{"formula": "L12 Mn3Sb", "sg": "Pm-3m", "xc": "r²SCAN with spin–orbit coupling", "orbital moment μL of Mn for spins parallel to the c axis [μB]": 0.025, "orbital moment μL of Sb for spins parallel to the c axis [μB]": 0.001, "Mn orbital moment for magnetization along the a axis [μB]": 0.016, "Sb orbital moment for magnetization along the a axis [μB]": 0.003}
{"formula": "monoclinic CoRuS4", "sg": "P21/c", "xc": "r²SCAN with spin–orbit coupling", "m_orb(Co) for M ∥ [301] [μB]": 0.040, "m_orb(Ru) for M ∥ [301] [μB]": 0.003, "μ_orb of Co (spins ∥ b) [μB]": 0.037, "μ_orb of Ru (spins ∥ b) [μB]": 0.008}
{"formula": "orthorhombic YFeC2", "sg": "Amm2", "xc": "r²SCAN with spin–orbit coupling", "Fe orbital moment for magnetization along the a axis [μB]": 0.023, "orbital moment μL of Fe for spins parallel to the c axis [μB]": 0.038}
{"formula": "monoclinic V2CrPd8", "sg": "C2/m", "xc": "r²SCAN with spin–orbit coupling", "orbital moment μL of V for spins parallel to [0.11 0 1] [μB]": 0.023, "orbital moment μL of Cr for spins parallel to [0.11 0 1] [μB]": 0.003, "orbital moment μL of V for spins parallel to [1 0 0.08] [μB]": 0.009, "orbital moment μL of Cr for spins parallel to [1 0 0.08] [μB]": 0.002}
{"formula": "orthorhombic Mg2FeCoGe2", "sg": "Ibam", "xc": "r²SCAN with spin–orbit coupling", "orbital moment μL of Fe for spins parallel to the c axis [μB]": 0.058, "Fe orbital moment for magnetization along the a axis [μB]": 0.064}
{"formula": "tetragonal TiNbMnRh", "sg": "P4mm", "xc": "r²SCAN with spin–orbit coupling", "orbital moment μL of Nb for spins parallel to the c axis [μB]": -0.006, "orbital moment μL of Mn for spins parallel to the c axis [μB]": 0.006, "orbital moment μL of Rh for spins parallel to the c axis [μB]": 0.007, "Nb orbital moment for magnetization along the a axis [μB]": 0.000}
{"formula": "rhombohedral ScTa2Mn9", "sg": "R-3m", "xc": "r²SCAN with spin–orbit coupling", "orbital moment μL of Ta for spins parallel to [0.50 1 −0.59] [μB]": -0.013, "orbital moment μL of Ta for spins parallel to [0.50 1 0.05] [μB]": -0.009}
{"formula": "iron vanadate-II", "xc": "r²SCAN with spin–orbit coupling", "orbital moment μL of Fe for spins parallel to the c axis [μB]": 0.016, "Fe orbital moment for magnetization along the a axis [μB]": 0.014}
{"formula": "Ti2VAl3", "sg": "Cmmm", "xc": "r²SCAN with spin–orbit coupling", "orbital moment μL of Ti for spins parallel to the c axis [μB]": -0.011}
{"formula": "CrMn6SnN2", "sg": "P4/mmm", "xc": "r²SCAN with spin–orbit coupling", "orbital moment μL of Cr for spins parallel to the c axis [μB]": -0.014, "orbital moment μL of N for spins parallel to the c axis [μB]": 0.000, "μ_orb of Cr (spins ∥ b) [μB]": -0.018, "μ_orb of N (spins ∥ b) [μB]": 0.002}
{"formula": "tetragonal TiCoRh4Zn2", "sg": "P4/mmm", "xc": "r²SCAN with spin–orbit coupling", "orbital moment μL of Rh for spins parallel to the c axis [μB]": 0.029, "Rh orbital moment for magnetization along the a axis [μB]": 0.024}
{"formula": "orthorhombic Co2Ni5Ir", "sg": "Immm", "xc": "r²SCAN with spin–orbit coupling", "Co orbital moment for magnetization along the a axis [μB]": 0.067, "Ir orbital moment for magnetization along the a axis [μB]": 0.074, "orbital moment μL of Ir for spins parallel to the c axis [μB]": 0.109}
{"formula": "NiPd8Cu2", "sg": "C2/m", "xc": "r²SCAN with spin–orbit coupling", "orbital moment μL of Ni for spins parallel to [0.49 0 1] [μB]": 0.082, "orbital moment μL of Cu for spins parallel to [0.49 0 1] [μB]": 0.003, "μ_orb of Ni (spins ∥ b) [μB]": 0.075}
{"formula": "PbFe2(AsO4)2(OH)2", "sg": "C2/m", "xc": "r²SCAN with spin–orbit coupling", "orbital moment μL of Fe for spins parallel to [0.47 0 1] [μB]": 0.017, "orbital moment μL of Fe for spins parallel to [1 0 −0.23] [μB]": 0.015}
{"formula": "trigonal Sc3Co2", "sg": "P-3m1", "xc": "r²SCAN with spin–orbit coupling", "orbital moment μL of Co for spins parallel to [−0.43 −0.85 1] [μB]": 0.035, "Co orbital moment for magnetization along the a axis [μB]": 0.036}
{"formula": "hexagonal Mn6ZnGe6", "sg": "P6/mmm", "xc": "r²SCAN with spin–orbit coupling", "orbital moment μL of Mn for spins parallel to the c axis [μB]": 0.023, "Mn orbital moment for magnetization along the a axis [μB]": 0.018}
{"formula": "orthorhombic Fe5Si", "sg": "Cmmm", "xc": "r²SCAN with spin–orbit coupling", "Si orbital moment for magnetization along the a axis [μB]": -0.002, "orbital moment μL of Si for spins parallel to the c axis [μB]": -0.002}
{"formula": "monoclinic MnFe3As4", "sg": "Pm", "xc": "r²SCAN with spin–orbit coupling", "orbital moment μL of Mn for spins parallel to [1 0 −0.16] [μB]": 0.025, "μ_orb of Mn (spins ∥ b) [μB]": 0.023}
{"formula": "tetragonal MnCo2Al3", "sg": "P4/mmm", "xc": "r²SCAN with spin–orbit coupling", "orbital moment μL of Mn for spins parallel to the c axis [μB]": 0.025, "orbital moment μL of Co for spins parallel to the c axis [μB]": 0.019, "Mn orbital moment for magnetization along the a axis [μB]": 0.015, "Co orbital moment for magnetization along the a axis [μB]": 0.026}
{"formula": "trigonal LaScIrO6", "sg": "P-31c", "xc": "r²SCAN with spin–orbit coupling", "m_orb(Ir) for M ∥ [103] [μB]": -0.030, "m_orb(O) for M ∥ [103] [μB]": 0.011, "orbital moment μL of Ir for spins parallel to [1 0 −0.09] [μB]": -0.024, "orbital moment μL of O for spins parallel to [1 0 −0.09] [μB]": 0.011}
{"formula": "Hf2FeAg", "sg": "P4/mmm", "xc": "r²SCAN with spin–orbit coupling", "orbital moment μL of Hf for spins parallel to the c axis [μB]": -0.034, "Hf orbital moment for magnetization along the a axis [μB]": -0.028}
{"formula": "trigonal Ti3VIr2", "sg": "P-3m1", "xc": "r²SCAN with spin–orbit coupling", "orbital moment μL of V for spins parallel to the c axis [μB]": 0.029, "V orbital moment for magnetization along the a axis [μB]": 0.018, "Ir orbital moment for magnetization along the a axis [μB]": 0.008}
{"formula": "tetragonal HfFeRh4Zn2", "sg": "P4/mmm", "xc": "r²SCAN with spin–orbit coupling", "orbital moment μL of Hf for spins parallel to the c axis [μB]": -0.007, "orbital moment μL of Fe for spins parallel to the c axis [μB]": 0.058, "orbital moment μL of Rh for spins parallel to the c axis [μB]": 0.018, "Hf orbital moment for magnetization along the a axis [μB]": -0.008, "Fe orbital moment for magnetization along the a axis [μB]": 0.061, "Rh orbital moment for magnetization along the a axis [μB]": 0.019}
{"formula": "VFe2Pd9", "sg": "P4/mmm", "xc": "r²SCAN with spin–orbit coupling", "orbital moment μL of V for spins parallel to the c axis [μB]": 0.016, "orbital moment μL of Fe for spins parallel to the c axis [μB]": 0.064, "V orbital moment for magnetization along the a axis [μB]": 0.019, "Fe orbital moment for magnetization along the a axis [μB]": 0.062}